When a 2D sheet of Ti2SnPtSe8 (space group C2/m, monoclinic) (number of layers: 2) is calculated with HISS, the E_vac − E_VBM is 6.15 eV. When the CdIn4As4Se (11-20) surface (space group R3m, rhombohedral) (slab thickness = 8.6 Å) is calculated with r2SCAN+rVV10, the surface energy σ is 0.63 J/m^2. When a neutral Ge-on-Si antisite (4-fold site) in HfGe2Si3N8 (space group C2/m) (56-atom cell, from the pure elements) is calculated with r2SCAN, the defect formation enthalpy ΔHf is 1.96 eV. When YMo3WCu3O12 (space group R-3) is calculated with HSE06, the formation enthalpy is -1.65 eV per atom. When a neutral nitrogen-site vacancy (site 2 of 3) in AlB3N3As (space group Pm, monoclinic) (32-atom supercell) is calculated with PBEsol, the D(E) averaged from about 0.4 eV below to about 0.4 eV above EF is 0.098 states/eV per atom. We ran HSE06 on FeCo8Ni3 (space group P-31m, trigonal) and found that its magnetization M is 1.68 Bohr magnetons per atom. We ran optB86b-vdW on Ti3Sn (space group Pm-3m) and found that its D(E) averaged from about 0.4 eV below to about 0.4 eV above EF is 1.524 states/eV per atom. We ran r2SCAN on the (010) facet of potassium tetrafluoromanganate(III) (space group P21/c, monoclinic) (slab thickness = 3.8 Å) and found that its E_vac − E_VBM is 6.79 eV.